DFT results

O vacancy near the interface of SiO2 on Si-strained Si0.75Ge0.25(001), 0.9 Å into the Si0.75Ge0.25 from interface 1, total charge 0, reaction: Si-Si + HCl → Si-Cl + H-Si | HISS (remark: one path at one site in one model; not checked against measurements) | reaction energy ΔE_r (E_FS − E_IS): -1.25 eV
oxygen vacancy near the a-ZrO2/a-Al2O3 interface, 0.6 Å into the amorphous ZrO2 from interface 1, total charge 0, reaction: the O vacancy + H2 → 2 H on its cations | r2SCAN (remark: one path at one site in one model; the H2 is bound to the site; an end point may not be fully relaxed; the start is hardly a minimum; not checked against measurements) | reaction energy ΔE_r (E_FS − E_IS): -1.11 eV
near-interface Si dangling bond with three C back-bonds at SiO2/4H-SiC(1-100), 0.2 Å into the 4H-SiC from interface 1, total charge 0, reaction: Si• + HF → Si-F + H | r2SCAN+rVV10 (remark: one path at one site in one model; the released atom ends up bonded, not free; the products have a lower arrangement; not checked against measurements) | reaction energy ΔE_r (E_FS − E_IS): -0.02 eV
a regular As-As bond near the interface of Al2O3 on As-terminated GaAs(001), 1.5 Å into the GaAs from interface 2, the lower As-terminated (001) face of GaAs against Al2O3, total charge 0, reaction: As-As + H2O → As-OH + H-As | RPBE (remark: one path at one site in one model; may include a change elsewhere in the stack; not checked against measurements) | reaction energy ΔE_r (E_FS − E_IS): 1.13 eV